DFT results

Within DD-r2SCAN, a Mg dopant on a Zr site (Mg<sub>Zr</sub>) in baddeleyite (ZrO<sub>2</sub>) (net magnetization 1 μB (q = -1), 0 μB (q = -2)) (remark: one charge is never the lowest (negative U); from an extrapolated curve; such barriers missed their lab check, and real ones can be far lower) is found to have a Marcus electron-capture barrier, q = -1 of 1.74 eV.

Within r2SCAN, Ag on Hf's site in HfZrO4 in Pc (net spin 0 μB at charge -1 and 1 μB at charge -2) (remark: such barriers missed their lab check, and real ones can be far lower) is found to have a Marcus electron-capture barrier, q = -1 of 1.46 eV.